First-principles data

With DFT (LDA), we obtain for the (100) surface plane of tetragonal RbGaF$_{4}$ (I$\bar{4}$m2) (thickness t = 3.7 Å) an ionization potential of 8.0 eV. With DFT-HSE06, we obtain for a two-dimensional crystal of monoclinic HfSnS$_{2}$Se$_{2}$ (Pm) (1 layer thick) (remark: doubtful: the step to a band edge, which was taken from another method's bands, may not hold here) an ionization potential of 6.6 eV. With PBEsol+D3, we obtain for a two-dimensional crystal of HgSbSe$_{3}$ an ionization potential of 5.4 eV. Calculations on a two-dimensional crystal of monoclinic ordered Mg$_{0.5}$Zn$_{0.5}$Cl$_{2}$ (C2/m) (1 layer thick) with PBE+D3(BJ) yield an ionization potential of 7.9 eV. Calculations on a two-dimensional crystal of tetragonal GeS$_{2}$ (P4$_{2}$/nmc) (4L) with DFT (LDA) yield an ionization potential of 5.4 eV. With rev-vdW-DF2, we obtain for a two-dimensional crystal of rhombohedral ZnBi$_{2}$Te$_{4}$ (R$\bar{3}$m) (1 layer thick) an ionization potential of 5.2 eV. With rev-vdW-DF2, we obtain for a sheet of Pt2SSe3 (Pm) (2 layers) (remark: doubtful) an ionization potential of 5.1 eV. As measured, the (110) surface of CdTe (F-43m) has an ionisation energy of 5.78 eV ((110) face, photothreshold). Calculations on the (110) surface plane of sphalerite-type CdTe (thickness t = 4.7 Å) with revPBE+D3(BJ) yield an ionization potential of 5.3 eV. With HSE06@PBE, we obtain for the (0001) surface plane of hexagonal ordered Si$_{0.5}$Ge$_{0.5}$ (P$\bar{6}$m2) (d$_{slab}$ = 19.4 Å, hydrogen termination) an ionization potential of 4.6 eV. Calculations on the (11$\bar{2}$0) surface plane of rhombohedral GaAlO$_{3}$ (R3c) (thickness t = 7.3 Å) with DFT-PBE yield an ionization potential of 7.0 eV. With DFT (LDA), we obtain for the (100) surface plane of tetragonal ordered PbS$_{0.5}$Se$_{0.5}$ (P4/nmm) (thickness t = 6.4 Å) an ionization potential of 4.9 eV. Calculations on the (110) surface plane of orthorhombic SnSeS (Imma) (thickness t = 5.4 Å) with HSE06@PBE yield an ionization potential of 6.4 eV. Calculations on the (11$\bar{2}$0) surface plane of trigonal GaAlNP (P3m1) (thickness t = 3.5 Å) with LAK yield an ionization potential of 5.9 eV. Calculations on a two-dimensional crystal of ordered Mo$_{0.5}$W$_{0.5}$S$_{2}$ with DFT-PBE yield an ionization potential of 5.8 eV. With rSCAN, we obtain for the (010) surface plane of monoclinic LaYO$_{3}$ (P2$_{1}$/m) (thickness t = 7.5 Å) an ionization potential of 4.4 eV. Calculations on the (100) surface of K2PdAs2 (Cmcm) (13.2 Å film) with RPBE yield an ionization potential of 2.5 eV.